At the r2SCAN on HSE06 geometries level, a defect pair of N substituting for O and Al substituting for Zr in monoclinic zirconium(IV) oxide (charge -1, spin 1/2, on the O site with 3 Zr at a mean 2.09 Å, about C1 symmetry, nucleus: O with 3 Zr at 2.04 to 2.17 Å, 2.98 Å from the atom with the most spin) (remark: this charge is never the stable one; in a test radical the isotropic part was over 25% off the all-electron value) shows an isotropic ¹⁷O hyperfine coupling a of -6.41 MHz and an axial ¹⁷O hyperfine coupling b (A∥ = a + 2b) of -4.00 MHz. At the PBEsol level, chlorine atoms randomly occupying iridium lattice sites in cubic IrAl [Pm-3m] (c = 6.1/100 per lattice site, or 12% relative to Ir sites only) (remark: many defects may have changed form on relaxing; not fully relaxed) shows a shortest distance from Cl to the nearest Cl of 2.60 Å, a shortest distance from Cl to the nearest Ir of 2.37 Å, a shortest distance from Cl to the nearest Al of 2.19 Å, a shortest distance from Ir to the nearest Ir of 2.82 Å, a shortest distance from Ir to the nearest Al of 2.41 Å and a shortest distance from Al to the nearest Al of 2.62 Å. According to HSE06 on r2SCAN geometries, an O atom (bonded to 3 In and 1 Ga; 2.83 Å from the defect) at an O vacancy with one H 2.1 Å away (charge -1; as H on metal; the missing O was bonded to 3 Ga; the metals nearest to the vacant site are Ga at 1.7 Å, In at 1.7 Å, Ga at 2.7 Å, Ga at 3.3 Å and Ga at 3.4 Å) in amorphous In-Ga oxide (In:Ga = 1:1) (remark: such values missed their lab check; a learned potential made the glass; metals trap two of the electrons, and in HSE06 such forms are almost never as stable as charge +1; includes a lasting rearrangement of the glass) has a quadrupole coupling C_Q of ¹⁷O of -2.64 MHz. According to transition-state theory on RPBE//r2SCAN+rVV10, the reaction Si-H* + Si2Cl6 → Si-Si(SiCl3)Cl2* + HCl (ligand exchange on a hydrogen-ended surface; SiCl3 = trichlorosilyl) on H/Si(110) at a coverage of one H on each first-layer Si (slab area 1.25 nm² per cell) (remark: not checked against measurements) has a log10 of the rate of crossing the barrier in s⁻¹ (from the gas at 1 Torr, per free site, 100 °C) of -44.7, a log10 of the rate of crossing the barrier in s⁻¹ (from the gas at 1 Torr, per free site, 200 °C) of -35.2, a log10 of the rate of crossing the barrier in s⁻¹ (from the gas at 1 Torr, per free site, 300 °C) of -28.9 and a log10 of the rate of crossing the barrier in s⁻¹ (from the gas at 1 Torr, per free site, 400 °C) of -24.5. At the LAK on r2SCAN geometries level, an O atom (bonded to 3 Ga; 2.50 Å from the defect) at interstitial H (charge -1; as a hydroxyl; nearest metals Ga at 2.4 Å, Ga at 2.4 Å, Ga at 2.5 Å, Ga at 3.0 Å and Ga at 3.2 Å) in amorphous-phase Ga2O3 (remark: such values missed their lab check; a learned potential made the glass; metals trap two of the electrons) shows a quadrupole coupling C_Q of ¹⁷O of 3.80 MHz. At the rev-vdW-DF2 level, the band of the Hf-O stretch of OH bonded to Hf and In (mixed with the In-O stretch of OH bonded to Hf and In; one mode per cell) at the reacting site after the step O-HfCl3* + H2O → O-HfCl2(OH)* + HCl (earlier: HfCl4 binds at O-H and loses Cl as HCl) on a-InGaZnO4 with 6.9 surface OH sites per nm² (supercell cross-section 1.2 nm²) (remark: such values missed their lab check in r2SCAN+rVV10; one small patch, and a learned potential made the glass; other bonds also changed, which the equation doesn't show; the product may have lower forms; less sure, as it couples to atoms that were held) shows a harmonic wavenumber of 344 cm-1. According to r2SCAN, antipolar orthorhombic (Pbca) HfO2 with Sc on 6.25% of the cation sites and compensating vacancies on 1.56% of the O sites (clamped to the polar phase's (001) plane at -1% biaxial strain, in its own lowest orientation, one quasi-random Hf30Sc2O63 cell) (remark: not checked against measurements) has a shortest edge of the pseudocubic cell of 4.980 Å, a middle edge of the pseudocubic cell of 5.096 Å and a longest edge of the pseudocubic cell of 5.188 Å. According to HSE06 on r2SCAN+rVV10 geometries, polar orthorhombic (Pca21) Hf0.5Zr0.5O2 with Zn on 3.12% of the cation sites and compensating vacancies on 1.56% of the O sites ((111) film at -2% biaxial strain, one quasi-random Zr16Hf15ZnO63 cell, lowest unconstrained path found for polarization reversal in 32 formula units) has a calculated band gap (at the transition state) of 5.32 eV. At the r2SCAN level, an O atom (bonded to 4 Zn at 1.98 to 2.01 Å) in amorphous gallium-zinc oxide (1:5 Ga:Zn) (defect-free, melt-quenched sample 6) (remark: such values missed their lab check; a learned potential made the glass) shows a quadrupole coupling C_Q of ¹⁷O of -1.82 MHz and a field-gradient asymmetry η of 0.79. At the HSE06 ΔSCF on r2SCAN geometries level, a defect pair of P substituting for N and Ca substituting for Ga in gallium mononitride (charge +1, atom: Ca with 3 N at 2.22 to 2.25 Å and 1 P at 2.64 Å, part of the defect) (remark: such values missed their lab check, which had only other elements) shows a core-level Ca 2p binding-energy shift (relative to Ca on Ga's site at charge -1) of 1.40 eV. At the RPBE//rev-vdW-DF2 level, Al(CH3CH(CH2)CH3)Cp adsorbed on Al-terminated D023-ZrAl3(110) (remark: the same calculation in rev-vdW-DF2 missed its lab check; some starts fell apart, so it may be short-lived) shows a formation energy (against Al(s), CH4(g) and H2(g)) of 9.53 eV. According to HSE06, a regular Si-Si bond with 2 added F atoms near the SiO2/Si0.75Ge0.25(001) interface, Si0.75Ge0.25 strained to Si (within Si0.75Ge0.25, 1.5 Å from interface no. 1) (remark: one site in one model; includes a wider rearrangement of the stack; its depth differs with its charge; not checked against measurements) has a binding energy (positive if bound) relative to 2 free F atoms (charge 0 before and after) of 8.91 eV, a binding energy (positive if bound) relative to 2 free F atoms (Fermi level at the VBM of Si0.75Ge0.25) of 8.91 eV, a binding energy (positive if bound) relative to 2 free F atoms (Fermi level at mid-gap of Si0.75Ge0.25) of 8.91 eV and a binding energy (positive if bound) relative to 2 free F atoms (Fermi level at the CBM of Si0.75Ge0.25) of 8.91 eV. According to binary-encounter-Bethe (BEB) theory on G0W0 levels//ωB97X-D3(BJ), gaseous Mn2(CO)10 (name: dimanganese decacarbonyl) (remark: not checked against measurements) has a total electron-impact ionization cross section at 50 eV of 32.1 Å², a total electron-impact ionization cross section at 70 eV of 36.2 Å², a total electron-impact ionization cross section at 100 eV of 37.4 Å², a total electron-impact ionization cross section at 200 eV of 32.6 Å², a total electron-impact ionization cross section at 500 eV of 20.8 Å² and a total electron-impact ionization cross section at 1000 eV of 13.0 Å². At the PBEsol + non-self-consistent spin-orbit coupling on rescaled r2SCAN geometries level, an isolated 1.13 nm thick (112) slab of tetragonal niobium monoarsenide [I41md] ([11-1] transport at 300 K, asymmetrically terminated film of 10 atomic planes, Nb-terminated top side decorated with ordered H adatoms at an areal density of 3.2 nm⁻²) (remark: not checked against measurements; functionals differ widely on its moments) shows a ballistic conductance per width (Fermi level shifted by -0.2 eV) of 1.80 G₀/nm, a ballistic conductance per width (Fermi level shifted by -0.1 eV) of 2.62 G₀/nm, a ballistic conductance per width (Fermi level shifted by +0.1 eV) of 3.18 G₀/nm and a ballistic conductance per width (Fermi level shifted by +0.2 eV) of 2.72 G₀/nm. According to ωB97M-V//ωB97X-D3(BJ), the reactant complex of the gas-phase abstraction CrO2Cl2 + SiCl3 → CrO2Cl + SiCl4 (doublet) (remark: not checked against measurements) has an enthalpy at 298 K relative to the separated reactants of -7.7 kJ/mol. According to LDA on r2SCAN+rVV10 geometries, a vacuum-separated ZrO2 (101) slab containing 6 cation planes and constructed from the tetragonal structure (space group P42/nmc) (indexed on a 3.6 × 3.6 × 5.2 Å cell, with 2 H2O taken up on each face, doped with 1 Al for Zr and 1 interstitial H per 45 Å² cell, dopants in the outermost cation layer) (remark: not checked against measurements; sensitive to the arrangement of H) has a change on doping in the vacuum-level step (face near the dopants minus far face) of 0.30 eV. At the DD-PBE0 on HSE06 geometries level, a defect pair of Cu in an interstitial position and La substituting for Al in alpha-aluminum(III) oxide (charge +3, spin 1, about C1 symmetry, nucleus: La with 9 O at 2.12 to 2.89 Å, part of the defect, 4.09 Å from the atom with the most spin) (remark: hardly checked against measurements for such a metal; the isotropic part lacks core polarization) shows an isotropic ¹³⁹La hyperfine coupling a of 4.91 MHz and an axial ¹³⁹La hyperfine coupling b (A∥ = a + 2b) of 2.61 MHz. At the detailed balance with unit sticking on r2SCAN+rVV10//rev-vdW-DF2 level, adsorbed HN(CH3)2 on Sc–Si-terminated ScSi(010) (lattice constants ordered c < a < b) (remark: the same calculation in rev-vdW-DF2 missed its lab check on binding energies) shows a log10 of the desorption rate constant in s⁻¹ (200 °C) of 4.0, a log10 of the desorption rate constant in s⁻¹ (300 °C) of 6.1 and a log10 of the desorption rate constant in s⁻¹ (400 °C) of 7.5. At the ωB97M-V/SMD//B3LYP-D4 level, the aqueous cleavage of the Si-Ge bond of SiH2-Ge on an edge of a ten-atom cage cut from silicon and capped with H, as on a (100) face, with Si elsewhere (a cluster model of SiGe) by HF (3 further explicit waters, etchant at 1 mol/L, an alternative to the lowest path found, associative path) (remark: this method missed its lab check; ωB97M-V's barriers for Ge and SiGe are far above those from measured etch rates) shows a Gibbs energy barrier at 25 °C (largest rise from the reactants or any minimum reached first) of 98.0 kJ/mol. At the RPBE//rev-vdW-DF2 level, Al(CH3)3Cl adsorbed on Al/Ru-terminated RuAl(110) (remark: the same calculation in rev-vdW-DF2 missed its lab check; some starts fell apart, so it may be short-lived) shows a formation energy (against Al(s), CH4(g), HCl(g) and H2(g)) of 1.23 eV. According to optB88-vdW//rev-vdW-DF2, the reaction Rh(CH2CHCH2)(CO)* → Rh(CH2CHCH2)* + CO* on Si-terminated MnP-type RhSi(011) (axes b < a < c) precovered with 6.3 Cl per nm² (cell cross-section 1.58 nm^2) (remark: the same calculation in rev-vdW-DF2 missed its lab check on clean surfaces' barriers; the barrier may be far too high, as the path may not begin at the reactant's lowest pose; it binds differently on the clean surface; the clean surface's value is doubtful) has an energy of the transition state less that on the clean surface, both relative to the gas of 0.04 eV. According to HSE06 band edges on the r2SCAN+rVV10 line-up, an MFM capacitor at 0 V (ferroelectric: tetragonal P4mm PbZr0.5Ti0.5O3 (001), both electrodes: Au (001)) (16 cation planes thick, ending in (Zr,Ti)O2 below and PbO above, ordered alloy, fcc Au strained to fit the film, abrupt single-domain model, polarized away from the top interface) (remark: this method missed its lab check; sensitive to the k-mesh) has an electron barrier (interface that the polarization points away from) of 2.64 eV, an electron barrier (interface that the polarization points toward) of 1.02 eV, a hole barrier (interface that the polarization points away from) of 0.92 eV and a hole barrier (interface that the polarization points toward) of 2.53 eV. At the r2SCAN level, an O atom (bonded to 2 In and 1 Ga; 3.47 Å from the defect) at interstitial H (charge -1; as H on metal; nearest metals Ga at 1.5 Å, Ga at 2.8 Å, Ga at 3.0 Å, Ga at 3.3 Å and In at 3.4 Å) in amorphous indium-gallium oxide (1:2 In:Ga) (remark: not checked against measurements; a learned potential made the glass; usually not the lowest form at this charge; without the cell's charged background, about 0.2 eV higher per unit of positive charge; with the core hole its sign may differ) shows an initial-state O 1s binding-energy shift (relative to its element's mean in the defect-free film) of -0.30 eV and an initial-state O 1s binding-energy shift (relative to the same atom without the defect) of -0.15 eV. According to r2SCAN, ordered Ti-for-Cu substitution (1 per 16 Cu sites) in copper [Fm-3m] (neutral Cu15Ti cell of space group Im-3m, uniaxial tension along [110], other stress components relaxed) has a distance between the Cu-Cu neighbours that the load stretches most (at 0% tensile strain) of 2.528 Å, a distance between the Cu-Cu neighbours that the load stretches most (at 1% tensile strain) of 2.557 Å, a distance between the Cu-Cu neighbours that the load stretches most (at 2.5% tensile strain) of 2.601 Å, a distance between the Cu-Cu neighbours that the load stretches most (at 5% tensile strain) of 2.678 Å, a distance between the Cu-Cu neighbours that the load stretches most (at 6.2% tensile strain) of 2.717 Å and a distance between the Cu-Cu neighbours that the load stretches most (at 7.5% tensile strain) of 2.754 Å.